Compound & Space group & Case & Method & Remark & Result \\
\hline
RhAl & Pm-3m & Ru diffusing by the vacancy mechanism, from Ru_Al plus V_Al, ground-state pair has Ru moved to the Rh sublattice, rich-limit chemical potentials from the elements or vanishing vacancy formation energy, competing compounds neglected & PBEsol on r2SCAN geometries & the same calculation in r2SCAN missed its lab check; an upper bound; diffusion in real samples may be far faster & activation energy of diffusion with equilibrium vacancies, Rh-rich 2.10 eV; activation energy of diffusion with equilibrium vacancies, Al-rich 4.03 eV \\
RuSi & Pm-3m & Pt diffusing by the vacancy mechanism, at a Si lattice site with a paired Si vacancy, rich limits bounded by the pure elements or by spontaneously forming vacancies, no competing compounds included & PBEsol on r2SCAN geometries & the same calculation in r2SCAN missed its lab check; an upper bound; diffusion in real samples may be far faster & activation energy of diffusion with equilibrium vacancies, Ru-rich 2.67 eV; activation energy of diffusion with equilibrium vacancies, Si-rich 3.59 eV \\
NbN & P-6m2 & Y diffusing by the vacancy mechanism, at a Nb lattice site with a paired Nb vacancy, rich limits bounded by the pure elements or by spontaneously forming vacancies, no competing compounds included & r²SCAN & this method missed its lab check; diffusion in real samples may be far faster & activation energy of diffusion with equilibrium vacancies, Nb-rich 5.97 eV; activation energy of diffusion with equilibrium vacancies, N-rich 3.31 eV \\
MoC & P-6m2 & Rh migration by the vacancy mechanism, on C's site, paired with a vacancy of C, rich limits set by the pure elements or spontaneous vacancies, ignoring other compounds & RPBE on r2SCAN geometries & the same calculation in r2SCAN missed its lab check; an upper bound; diffusion in real samples may be far faster & activation energy of diffusion with equilibrium vacancies, Mo-rich 3.19 eV; activation energy of diffusion with equilibrium vacancies, C-rich 3.56 eV \\
Ta$_{2}$N & P-31m & Sb diffusing by the vacancy mechanism, at a Ta lattice site with a paired Ta vacancy, rich limits bounded by the pure elements or by spontaneously forming vacancies, no competing compounds included & r²SCAN & this method missed its lab check; diffusion in real samples may be far faster & activation energy of diffusion with equilibrium vacancies, Ta-rich 5.41 eV; activation energy of diffusion with equilibrium vacancies, N-rich 3.86 eV \\
Ni$_{2}$Al$_{3}$ & P-3m1 & Bi diffusing by the vacancy mechanism, at an Al lattice site with a paired Al vacancy, rich limits bounded by the pure elements or by spontaneously forming vacancies, no competing compounds included & RPBE on r2SCAN geometries & the same calculation in r2SCAN missed its lab check; an upper bound; diffusion in real samples may be far faster & activation energy of diffusion with equilibrium vacancies, Ni-rich 2.33 eV; activation energy of diffusion with equilibrium vacancies, Al-rich 3.33 eV \\
Mo$_{3}$Al & Pm-3n & Au diffusing by the vacancy mechanism, at a Mo lattice site with a paired Mo vacancy, rich limits bounded by the pure elements or by spontaneously forming vacancies, no competing compounds included & PBEsol on r2SCAN geometries & the same calculation in r2SCAN missed its lab check; an upper bound; diffusion in real samples may be far faster & activation energy of diffusion with equilibrium vacancies, Mo-rich 5.59 eV; activation energy of diffusion with equilibrium vacancies, Al-rich 5.28 eV \\
PtAl$_{2}$ & Fm-3m & Li diffusing by the vacancy mechanism, at an Al lattice site with a paired Al vacancy, rich limits bounded by the pure elements or by spontaneously forming vacancies, no competing compounds included & PBEsol on r2SCAN geometries & the same calculation in r2SCAN missed its lab check; diffusion in real samples may be far faster & activation energy of diffusion with equilibrium vacancies, Pt-rich 2.12 eV; activation energy of diffusion with equilibrium vacancies, Al-rich 3.41 eV \\